Computed values

Cu2GeTe3 (010) (Imm2) grown on P2O5 (100) (Pnma) / r2SCAN+rVV10 / minimum interfacial distance: 2.99 Å / interface dipole: -0.0275 eV
CaTiO3 (100) (Pnma)/ZnS (110) (F-43m) heterojunction / r2SCAN+rVV10 with HSE06 band edges / valence-band offset (CaTiO3 minus ZnS): -2.32 eV / conduction-band offset (CaTiO3 minus ZnS): -1.80 eV
TiN (100) (Fm-3m) grown on BaO2 (001) (I4/mmm) / r2SCAN+rVV10 / minimum interfacial distance: 1.70 Å / interface dipole: -0.0404 eV
HoRh (100) (Pm-3m) grown on GaN (11-20) (P6_3mc) / r2SCAN+rVV10 (remark: this method failed a lab check: work of separation) / work of separation per unit area: 2.48 J/m²
KCl (100) (Fm-3m) grown on K2PtCl6 (100) (Fm-3m) / r2SCAN+rVV10 / work of separation per unit area: 0.158 J/m² / minimum interfacial distance: 3.22 Å / interface dipole: 0.122 eV
Ta4Ga2N (space group P4/mmm, no. 123) / DFT-r2SCAN / shear modulus: 66 GPa / Young's modulus (Y): 179 GPa
Ta4CN (space group P-3m1, no. 164) / r2SCAN, with the LDA for the positron / bulk positron lifetime: 118 ps
Fm-3m KF(100) on P63/mmc LiO(11-20) / r2SCAN+rVV10 / work of separation per unit area: 0.541 J/m² / minimum interfacial distance: 1.89 Å / interface dipole: -1.81 eV
Ti2O (0001) (P-3m1) grown on AlSb (111)B (F-43m) / r2SCAN+rVV10 (remark: this method failed a lab check: work of separation) / work of separation per unit area: 3.07 J/m²
Co2Al9 (001) (P2_1/c) grown on GeO2 (100) (P4_2/mnm) / r2SCAN+rVV10 / minimum interfacial distance: 1.74 Å / interface dipole: -1.65 eV
CdCl2 (0001) (R-3m)/Si3N4 (0001) (P6_3/m) heterojunction / r2SCAN+rVV10 with HSE06 band edges / valence-band offset (CdCl2 minus Si3N4): -2.60 eV / conduction-band offset (CdCl2 minus Si3N4): -3.53 eV
BaAl2Te4 (100) (P4/nbm)/KCl (100) (Fm-3m) heterojunction / r2SCAN+rVV10 with HSE06 band edges / valence-band offset (BaAl2Te4 minus KCl): 2.32 eV / conduction-band offset (BaAl2Te4 minus KCl): -2.27 eV
Mn2FeB2 (space group Cmmm, no. 65) / DFT-r2SCAN / formation enthalpy: -0.3 eV/atom
Al (100) (Fm-3m) grown on CaPtO3 (011) (Cmcm) / r2SCAN+rVV10 / minimum interfacial distance: 1.74 Å / interface dipole: -1.31 eV
Fm-3m LiF(100) on P21/c Ca3WO6(001) / r2SCAN+rVV10 with HSE06 band edges / valence-band offset (LiF minus Ca3WO6): -2.81 eV / conduction-band offset (LiF minus Ca3WO6): 4.42 eV
R-3m Sb2Te3(0001) on I-42d CaGeN2(110) / r2SCAN+rVV10 with HSE06 band edges / valence-band offset (Sb2Te3 minus CaGeN2): 0.536 eV / conduction-band offset (Sb2Te3 minus CaGeN2): -3.26 eV
DyH2 (111) (Fm-3m) grown on HfN (100) (Fm-3m) / r2SCAN+rVV10 / work of separation per unit area: 1.82 J/m² / minimum interfacial distance: 1.92 Å / V_CPD: 0.735 eV
Au (111) (Fm-3m) grown on LiNbO2 (0001) (P6_3/mmc) / r2SCAN+rVV10 / minimum interfacial distance: 2.80 Å / interface dipole: 3.66 eV
MgF2 (100) (P4_2/mnm) with a Ru7B3 (10-10) (P6_3mc) overlayer / r2SCAN+rVV10 with HSE06 band edges (remark: this method failed a lab check: a barrier's change between two metals on one substrate) / Schottky barrier height for electrons: 3.04 eV / Schottky barrier height for holes: 6.59 eV
KF (100) (Fm-3m) grown on KDyS2 (10-14) (R-3m) / r2SCAN+rVV10 / work of separation per unit area: 0.430 J/m² / minimum interfacial distance: 2.25 Å / interface dipole: -2.44 eV
Fm-3m SnF3(111) on R-3m KPrO2(0001) / r2SCAN+rVV10 / work of separation per unit area: 1.52 J/m² / minimum interfacial distance: 2.16 Å / interface dipole: 3.93 eV
interface of InAs0.9375P0.0625 with In0.5Al0.5As, strained to InP (001) / HSE06 with spin–orbit coupling / conduction-band offset (In0.5Al0.5As minus InAs0.9375P0.0625): 0.660 eV / valence-band offset (InAs0.9375P0.0625 minus In0.5Al0.5As): 0.381 eV / calculated band gap Eg of InAs0.9375P0.0625: 0.388 eV / calculated band gap Eg of In0.5Al0.5As: 1.43 eV
P63/mmc MoS2(0001) on P41212 SiO2(101) / r2SCAN+rVV10 / minimum interfacial distance: 1.61 Å / interface dipole: -1.94 eV
SrTl (100) (Pm-3m) grown on NaF (100) (Fm-3m) / r2SCAN+rVV10 / minimum interfacial distance: 2.79 Å / interface dipole: 0.570 eV
TiO2 (101) (I4_1/amd)/MgSc2S4 (110) (Fd-3m) heterojunction / r2SCAN+rVV10 with HSE06 band edges / valence-band offset (TiO2 minus MgSc2S4): -2.25 eV / conduction-band offset (TiO2 minus MgSc2S4): -1.27 eV
BaZrO3 (100) (Pm-3m) with a TiN (100) (Fm-3m) overlayer, fit 2 / r2SCAN+rVV10 with HSE06 band edges (remark: this method failed a lab check: a barrier's change between two metals on one substrate) / Schottky barrier height for electrons: 0.390 eV / Schottky barrier height for holes: 4.29 eV
ZnS (10-10) (P6_3mc) [4H polytype] grown on Cu2HgSiS4 (010) (Pmn2_1) / r2SCAN+rVV10 / work of separation per unit area: 0.554 J/m² / minimum interfacial distance: 2.28 Å / interface dipole: 0.315 eV
NaCl (100) (Fm-3m)/AlInP2 (100) (P-4m2) [zincblende (110)] heterojunction, fit 2 / r2SCAN+rVV10 with HSE06 band edges / valence-band offset (NaCl minus AlInP2): -3.32 eV / conduction-band offset (NaCl minus AlInP2): 1.18 eV
Co (110) (Fm-3m) grown on V2O5 (001) (P2_1/m) / r2SCAN+rVV10 / minimum interfacial distance: 1.81 Å / interface dipole: -2.76 eV
V5B6 (space group Pmma, no. 51) / DFT-r2SCAN / shear modulus: 250 GPa / Young's modulus (Y): 582 GPa
Ba2PCl (10-14) (R-3m)/SnO2 (100) (P4_2/mnm) heterojunction / r2SCAN+rVV10 with HSE06 band edges / valence-band offset (Ba2PCl minus SnO2): 2.67 eV / conduction-band offset (Ba2PCl minus SnO2): 1.64 eV
SrHfO3 (010) (Pnma) grown on RuS2 (100) (Pa-3) / r2SCAN+rVV10 / work of separation per unit area: 1.27 J/m² / minimum interfacial distance: 2.60 Å / interface dipole: -0.339 eV